{"formula": "(0001)-oriented Bi2NTi6 surface", "sg": "P-3m1, #164", "case": "slab thickness = 9.6 Å", "xc": "r²SCAN", "surface energy γ [J/m2]": 1.52}